DFT-HSE06 predicts that TiAlB4 (P6/mmm) (1 + 1 superlattice) has a N(E) within ~0.4 eV of E_F of 0.197 states/eV per atom.

MS-B86bl gives CoRhPt4 (Cmmm, #65) (1/1 SL) a N(E) within ~0.4 eV of E_F of 1.051 states/eV per atom, a spin polarisation near the Fermi level of -17.33 % and a maximum spin magnetic moment on a single atom of 2.243 μB.

DFT (LDA) gives Ca2Al2Ga2SnGe (Cmm2, #35) (2/2 SL) a N(E) within ~0.4 eV of E_F of 0.428 states/eV per atom.

DFT-PBEsol gives TaNb2Si2 (P4/mbm, #127) a N(E) within ~0.4 eV of E_F of 0.555 states/eV per atom.

r²SCAN+rVV10 predicts that BaSrNi2Zn2Si2Ge2 (C222, #21) (1/1 SL) has a N(E) within ~0.4 eV of E_F of 0.356 states/eV per atom.

DFT-PBEsol predicts that SrAg2Al (Cmcm, #63) has a N(E) within ~0.4 eV of E_F of 0.514 states/eV per atom.

DFT-r2SCAN gives La2VWN4 (P4/mmm, #123) (1/1 SL) a N(E) within ~0.4 eV of E_F of 0.346 states/eV per atom.

DFT-r2SCAN gives HfPtCo2Ni2 (Imm2) (1 + 1 superlattice) a N(E) within ~0.4 eV of E_F of 0.829 states/eV per atom, a spin polarisation near the Fermi level of -56.54 % and a maximum spin magnetic moment on a single atom of 1.672 μB.

vdW-DF-cx predicts that V2RuPt (Pmmm) (4 + 4 superlattice) has a N(E) within ~0.4 eV of E_F of 1.137 states/eV per atom.

DFT-r2SCAN gives L12 Pt3Sn a N(E) within ~0.4 eV of E_F of 0.318 states/eV per atom.

DFT (LDA) predicts that TaSeS (P3m1, #156) (3/3 SL) has a N(E) within ~0.4 eV of E_F of 0.658 states/eV per atom.

DFT (LDA) predicts that Hf4Os2Al3In3 (P-6m2) (1 + 1 superlattice) has a N(E) within ~0.4 eV of E_F of 0.671 states/eV per atom.

DFT-r2SCAN gives TaNbV4 (F-43m, #216) a N(E) within ~0.4 eV of E_F of 1.361 states/eV per atom.

TM predicts that Ba2AgIrS4 (Amm2) (2 + 2 superlattice) has a N(E) within ~0.4 eV of E_F of 0.439 states/eV per atom.

r²SCAN+SOC predicts that Sc3Sb2Te (P-3m1) has a N(E) within ~0.4 eV of E_F of 0.428 states/eV per atom.

DFT (LDA) gives BaSb2 (P2_1/m, #11) a N(E) within ~0.4 eV of E_F of 0.242 states/eV per atom.

mBEEF gives MnSeS (P3m1, #156) (3/3 SL) a N(E) within ~0.4 eV of E_F of 0.234 states/eV per atom, a spin polarisation near the Fermi level of 64.56 % and a maximum spin magnetic moment on a single atom of 3.349 μB.

DFT-PBEsol gives MnCdSe2 (P-6m2, #187) (2/2 SL) (remark: not the ground state) a N(E) within ~0.4 eV of E_F of 0.357 states/eV per atom, a spin polarisation near the Fermi level of 0.24 % and a maximum spin magnetic moment on a single atom of 4.107 μB.

HSE12s gives AgAuIn4 (P-6m2, #187) (3/3 SL) (remark: doubtful: differences from other cells or methods may come from unequal k-meshes, smearings or other settings) a N(E) within ~0.4 eV of E_F of 0.312 states/eV per atom.

PBEsol+SOC gives Co2Al2SiGe (P4/nmm, #129) (2/2 SL) a N(E) within ~0.4 eV of E_F of 0.527 states/eV per atom.

optB88-vdW gives Ba2ZrNbO6 (Pmma, #51) (2/2 SL) a N(E) within ~0.4 eV of E_F of 0.166 states/eV per atom.

DFT-PBEsol gives Co2NiPtCu6 (Pm, #6) a N(E) within ~0.4 eV of E_F of 0.752 states/eV per atom, a spin polarisation near the Fermi level of -39.73 % and a maximum spin magnetic moment on a single atom of 1.613 μB.

DFT-r2SCAN gives Cr3Fe3N2 (P312, #149) (2/2 SL) a N(E) within ~0.4 eV of E_F of 0.749 states/eV per atom, a spin polarisation near the Fermi level of -10.23 % and a maximum spin magnetic moment on a single atom of 2.704 μB.

MS-B86bl gives Nb2Fe (I4/mmm, #139) a N(E) within ~0.4 eV of E_F of 0.839 states/eV per atom, a spin polarisation near the Fermi level of 28.09 % and a maximum spin magnetic moment on a single atom of 1.633 μB.